Computed values

With r2SCAN meta-GGA, we obtain for SrPtIn6 (100) in #123 (SrPtIn2-terminated, with 4 In beneath) a work function Φ of 3.64 eV.

Calculations on O-site N in calcium magnesium pyrophosphate in #2 (site 2i at 0.22 0.89 0.02) with HSE06 hybrid DFT yield a donor level (+1/0) above Ev of 0.84 eV, a donor level (+1/0) below Ec of 6.38 eV, an acceptor level (0/−1) above Ev of 2.26 eV and an acceptor level (0/−1) below Ec of 4.95 eV.

With HSE06 hybrid DFT, we obtain for SrCa3Sn2 (010) in #26 (Sr-terminated, with Sn beneath, from the bulk band edges) an IP of 2.51 eV.

With r²SCAN with HSE06 band edges, we obtain for Zn-site Li in tetragonal zinc orthotitanate (site 4a at 0 0.24 0, in the growth that favours it most) (remark: further charges may be stable) an E_form at the VBM (q = +1) of 2.28 eV, an E_form at the VBM (q = 0) of 1.47 eV and an E_form at the VBM (q = -1) of 2.16 eV.

Calculations on Ca2FeNi3Ge4 (001) in #115 (Ca-terminated, with Ge beneath) with r2SCAN meta-GGA yield a work function Φ of 2.61 eV.

Calculations on an O vacancy in KTaP2O6(P2O7) in #19 (site 4a at 0.1 0.4 0.92) with DD-RSH-CAM (remark: further charges may be stable) yield a transition level (+2/0) above Ev of 4.18 eV and a transition level (+2/0) below Ec of 3.88 eV.

Calculations on the (011) surface of Cs3HgBr5 in Pnma (ending in Br over Br and Hg, from the bulk band edges) with r²SCAN+rVV10 yield an IP of 6.75 eV.

With r²SCAN+rVV10 with HSE06 band edges, we obtain for Si on N's site in C12H16CaK2N12O16 in C2/m (site 8j at 0.1 0.27 0.59) (remark: further charges may be stable) a donor level (+1/0) above Ev of 3.53 eV, a donor level (+1/0) below Ec of 2.67 eV, an acceptor level (0/−1) above Ev of 3.74 eV and an acceptor level (0/−1) below Ec of 2.46 eV.

With r²SCAN+rVV10, we obtain for BaMnSb2 (001) in #139 (terminated by half a plane of Sb, with Ba beneath) a specific surface energy of 0.95 J m-2.

With r²SCAN+U, we obtain for beta-manganese pyrovanadate an energy above the hull (EAH) of 0.0 meV/atom and a theoretical density of 3.84 g/cm³. Measurements on it find a density of 3.79 g/cm³ (thortveitite type, pycnometry).

With r²SCAN with HSE06 band edges, we obtain for O-site C in magnesium diselenite in #60 (site 4c at 0 0.43 0.25) (remark: further charges may be stable) a double donor level (+2/+1) above Ev of 1.24 eV, a double donor level (+2/+1) below Ec of 3.15 eV, a donor level (+1/0) above Ev of 2.27 eV, a donor level (+1/0) below Ec of 2.12 eV, a transition level (0/−2) above Ev of 2.53 eV and a transition level (0/−2) below Ec of 1.87 eV.

Calculations on La on Hg's site in Rb2Hg2SnTe4 in C2/m (in the growth that favours it most) with r²SCAN+rVV10 with HSE06 band edges yield a formation energy with the Fermi level at midgap of 0.75 eV.